{"compound": "Y3CuSnSe7", "space_group": "P63", "system": "on the lattice of La3CuSnSe7", "method": "TASK", "calculated band gap [eV]": 1.92}
{"compound": "Sb₂S₃", "space_group": "P3̄m1, trigonal", "method": "r2SCAN+D3(BJ)", "calculated band gap [eV]": 0.62, "experiment": "Sb2S3 (Pnma): band gap = 1.7 eV (0 K)"}